Ti2AlN MAX phase, uniaxial strain ∥ [0001]: +0.8%; PBEsol; electronic density of states near the Fermi level (within about 0.2 eV): 0.465 states/eV per atom; strain energy: 0.669 meV atom⁻¹; σ (uniaxial, tension positive): 2.021 GPa
Pb7Bi2 (space group P-31m), -2.4% biaxial strain in the (0001) plane; optB88-vdW (remark: doubtful: the k-mesh, or the interpolation on it, may be too coarse); electronic density of states near the Fermi level (within about 0.2 eV): 0.662 states/eV per atom
Al3Cu7 (space group Cm); LDA; electronic density of states near the Fermi level (within about 0.2 eV): 0.222 states/eV per atom
CdNbF6 (space group Fm-3m); LDA (remark: doubtful: the average over energy may be far from the value at the Fermi level itself, and can even change the other way); electronic density of states near the Fermi level (within about 0.2 eV): 1.907 states/eV per atom
Cr3VAl4 (space group P4/mmm); PBEsol+SOC; electronic density of states near the Fermi level (within about 0.2 eV): 0.795 states/eV per atom; largest local spin magnetic moment μ_spin: 2.563 μ_B; largest magnitude of the atomic orbital moment μ_L: 0.015 μ_B
Hf6RhPb2 (space group P-62m); vdW-DF-C09; electronic density of states near the Fermi level (within about 0.2 eV): 0.843 states/eV per atom
Ag8Ge (space group I4/mmm); BLYP (remark: doubtful); electronic density of states near the Fermi level (within about 0.2 eV): 0.246 states/eV per atom
PbNiPt2O6 (space group Cmmm); PBEsol; electronic density of states near the Fermi level (within about 0.2 eV): 0.523 states/eV per atom